{"formula": "Si-doped InAlP2 (P4̅m2), 6.25% Si_P, 1.4×10²¹ cm⁻³", "case": "ordered alloy, periodic array of neutral dopants, at the undoped r2SCAN lattice, no spin-orbit coupling", "xc": "DFT-r2SCAN", "remark": "not checked against measurements; one dopant per cell can't show mixed charge states", "number of free holes per dopant atom": 1}
{"formula": "oxidation of the Si–Ge bond in the SiGe cluster model Si(GeH3)(OH)2-GeH3 by H2O2 in aqueous solution", "case": "2 further explicit waters, etchant at 1 mol/L, an alternative to the lowest path found, one-step oxidation", "xc": "PBE0-D3(BJ)/SMD//B3LYP-D4", "remark": "this method missed its lab check; ωB97M-V's barriers for Ge and SiGe are far above those from measured etch rates", "activation free energy at 25 °C (largest rise from the reactants or any earlier minimum) [kJ/mol]": 86.1}
{"formula": "N_O centre near the interface of Al2O3-capped Al0.25Ga0.75N(0001)", "case": "2.8 Å into the amorphous Al2O3 from interface 1, the Ga face, (0001), of Al0.25Ga0.75N against Al2O3, at a site bonded to 4 Al", "xc": "DFT-HSE06", "remark": "one site in one model; includes a wider rearrangement of the stack; its depth differs with its charge; this method missed its lab check", "energy of the +2/+1 transition level relative to the valence-band edge of Al0.25Ga0.75N [eV]": 0.74, "EC − Et (+2/+1, Al0.25Ga0.75N) [eV]": 2.97, "defect level (+2/+1) above EV of a-Al2O3 [eV]": 1.19, "CTL (+2/+1) depth below the a-Al2O3 CBM [eV]": 4.25, "energy of the +1/-1 transition level relative to the valence-band edge of Al0.25Ga0.75N [eV]": 1.58, "EC − Et (+1/-1, Al0.25Ga0.75N) [eV]": 2.13}
{"formula": "hydroxylated wurtzite ZnO(10-10), with 3.0 terminal OH, 3.0 bridging OH and 3.0 H2O per nm²", "case": "etch step *Zn + *OH + HF(g) + HF(g) → *Zn-F + HF(g) + H2O(g) (HF turning OH into H2O, with a second HF as the proton's relay), 1.34 nm² cell", "xc": "r2SCAN+rVV10", "remark": "not checked against measurements; a barrierless path may exist; a higher saddle may lie on the way; the saddle covers only a later part of the step", "activation energy relative to the start of the reaction path [eV]": 0.18, "saddle-point energy relative to the separated-reactant asymptote [eV]": -1.53, "effective barrier (largest energy rise from an earlier to a later state along the pathway, including desorption) [eV]": 1.38}
{"formula": "diffusion of subsurface B toward the Mo(111) surface", "case": "1.9 B atoms/nm², from its most stable site 2.15 to 4.3 Å deep to that up to 2.15 Å deep", "xc": "r2SCAN+rVV10 + harmonic transition-state theory on rescaled rev-vdW-DF2 geometries and vibrations", "remark": "not checked against measurements", "decimal logarithm of the rate constant k in reciprocal seconds at 200 °C": -4.0, "decimal logarithm of the rate constant k in reciprocal seconds at 300 °C": -1.0, "decimal logarithm of the rate constant k in reciprocal seconds at 400 °C": 1.1}
{"formula": "amorphous 2:1:3 indium-gallium-zinc oxide", "case": "O atom (bonded to 1 In and 3 Zn; 3.49 Å from the defect) at interstitial H (charge +1; as a hydroxyl; nearest metals In at 2.5 Å, Zn at 2.6 Å, In at 2.6 Å, Zn at 2.7 Å and Zn at 2.8 Å)", "xc": "DFT-r2SCAN", "remark": "not checked against measurements; a learned potential made the glass; without the cell's charged background, about 0.2 eV higher per unit of positive charge; with the core hole its sign may differ", "ΔEB(O 1s, initial state) with respect to the pristine-film O average [eV]": 0.10, "initial-state O 1s core-level shift (CLS) from the same atom's binding energy in the pristine structure [eV]": 0.04}
{"formula": "alpha-quartz SiO2", "sg": "P3221", "case": "Sn on Si's site next to a vacancy of Si, net spin 0 μB at charge 0 and 1 μB at charge -1", "xc": "DFT-HSE06", "remark": "a lower electronic state was found; the same atoms are lower as another defect; such values missed their lab check", "ΔE_rel at q = 0, initial geometry q = -1 [eV]": 2.64, "ΔE_rel at q = -1, initial geometry q = 0 [eV]": 3.00}
{"formula": "a-GaZnO (Ga:Zn = 1:1)", "case": "O atom (neighbours Ga at 1.91 Å (which has 4 O), Ga at 1.92 Å (4 O), Ga at 1.98 Å (4 O); 2.19 Å from the defect) at an O vacancy (charge +2; the missing O was bonded to 3 Ga; nearest metals Ga at 1.8 Å, Ga at 1.8 Å, Ga at 2.3 Å, Zn at 3.3 Å and Zn at 3.4 Å)", "xc": "LAK with a full core hole on r2SCAN geometries", "remark": "such values missed their lab check; a learned potential made the glass; includes a lasting rearrangement of the glass", "oxygen K-edge absorption threshold shift ΔE relative to the same atom in the absence of the defect [eV]": 0.16, "O K-edge XANES centroid shift (same atom, with defect minus without) [eV]": -0.34}
{"formula": "tetragonal polymorph of HfO2 (P42/nmc) with cerium replacing 12.5% of the host cations", "case": "clamped to the polar phase's (111) plane at -2% biaxial strain, in its own lowest orientation, one quasi-random Hf28Ce4O64 cell", "xc": "HSE06 on r2SCAN+rVV10 geometries", "remark": "the same calculation in r2SCAN+rVV10 missed its lab check; the tetragonal cell is distorted, and is tetragonal only on average", "energy relative to the polar orthorhombic Pca2_1 film [meV per formula unit]": 10.3}
{"formula": "alpha-aluminum oxide", "sg": "R-3c", "case": "C atom occupying an O lattice site, neutral, 2 unpaired electrons, averaged over directions", "xc": "r2SCAN + T-matrix and Boltzmann transport", "remark": "this method missed its lab check; leaves out scattering by the defect's spin or reorientation", "defect concentration nd that lowers κL by 10% at 300 K [cm^-3]": 1.8e+20}
{"formula": "2H-WSe2 (P63/mmc) with P on 1% of the Se sites (3.2×10²⁰ cm⁻³)", "case": "bulk layered crystal, periodic array of neutral dopants, at the undoped r2SCAN+rVV10 lattice, no spin-orbit coupling", "xc": "TASK on r2SCAN+rVV10 geometries", "remark": "not checked against measurements", "Fermi level penetration into the valence band (rigid bands of the pure host, same hole density) [eV]": 0.210, "Fermi-level DOS of the undoped crystal in the rigid-band approximation (RBA) at the same hole density p [per eV per cm³]": 2.4e+21}
{"formula": "amorphous In-Ga-Zn oxide (In:Ga:Zn = 1:4:1)", "case": "O atom (neighbours Ga at 1.83 Å (which has 4 O), Ga at 1.87 Å (4 O), Ga at 2.02 Å (6 O); 3.39 Å from the defect) at an O vacancy (charge +2; the missing O was bonded to 1 In and 2 Ga; nearest metals Ga at 2.6 Å, In at 2.7 Å, Ga at 3.1 Å, Ga at 3.3 Å and Zn at 3.4 Å), 1 eV broadening, energy scale calibrated to ZnO's measured peak", "xc": "r2SCAN with a full core hole", "remark": "not checked against measurements; a learned potential made the glass; includes a lasting rearrangement of the glass", "O K-edge XANES peak height (absolute cross section, peak 1 of 2) [Mb]": 1.32, "cross section at the 2nd of 2 maxima in the O K-edge NEXAFS [Mb]": 1.01}